hexagonal ISbTa (P6̄m2) by r2SCAN+D3(BJ) => density ρ 9.036 g/cm³, average nearest-neighbour interatomic distance 2.847 Å, lattice parameter along the a axis 3.431 Å, lattice parameter c 30.98 Å, Sb-site bond distance averaged over the first neighbor shell 2.975 Å